CoGa4Sc5 [P4/mmm] by DFT-r2SCAN → shortest Sc–Co distance 2.75 Å, shortest Sc–Ga distance 2.87 Å
CaNi3Zn2 [P6/mmm] by DFT-r2SCAN → bulk modulus K 114 GPa
GeLa2S [I4_1/amd] by r2SCAN+rVV10 → interband imaginary permittivity ε″ at 3 eV 7.4, interband imaginary permittivity ε″ at 5 eV 6.3
F6LiNaPb [P-31c] by DFT-r2SCAN → non-SOC r2SCAN band gap 4.23 eV
C6H12MnO14P2 [P-1] by r2SCAN+U+rVV10 → Pugh's ratio B/G 1.68, longitudinal sound velocity 4.46 km s⁻¹, speed of sound (transverse waves) 2.57 km s⁻¹, average speed of sound 2.85 km s⁻¹, Debye temperature θD 404 K, minimum lattice thermal conductivity κ_min 1.2 W/(m·K)
ClK7N12 [R-3] by DFT-r2SCAN → spontaneous magnetization 0.17 T, P(EF) 100 %
C16H22N10O10 [P-1] by DFT-HSE06 → calculated direct band gap 3.90 eV, calculated band gap with SOC 3.87 eV
Mg4GaAl [Amm2] by DFT-r2SCAN → σ_abs/V for a small spherical nanoparticle in water at λ = 400–700 nm 5.3 μm²/μm³, σ_abs/V for a small spherical nanoparticle in water at λ = 700–1350 nm 1.9 μm²/μm³
La4SbSeS2 [P2/m] by r2SCAN+rVV10 → ε1 at 633 nm 2.6, absorptive part ε2 of the complex permittivity for 633 nm light 2.9
Co7Hf [P4/mmm] by DFT-r2SCAN → spontaneous magnetization 1.28 T, P(EF) -77 %; vs observed: Co7Hf (orthorhombic): saturation magnetisation 1.08 T
Au2CoLa5 [Pbam] by DFT-r2SCAN → free-carrier plasma energy without interband screening 2.25 eV, minimum unscreened plasma energy over polarizations 1.81 eV, lowest plasmon excitation energy 11.17 eV, plasmonic quality factor −ε1/ε2 at 633 nm 0.32, solar absorptance of an opaque sample 38 %, daylight transmittance of a 10 nm film 25 %
CePdAl [P-62m] by DFT-r2SCAN → electric field gradient (EFG) Vzz at aluminum nuclei -1.00 ×10²¹ V/m², Al quadrupolar asymmetry parameter ηQ 0.26, absolute value of eQV_zz/h at the aluminum nucleus 3.55 MHz, highest Al NQR frequency 1.05 MHz